## cubic diamond (C), $\mathrm{Re_{C}}$ defect, q = +1, 2 unpaired spins
DFT-PBEsol results
remark: from a small supercell, whose images affect the defect strongly
distance between Re and its 4 nearest C neighbours: 1.85 Å
Re–C bond-stretching force constant (4 nearest C neighbours): 36.0 eV/Å²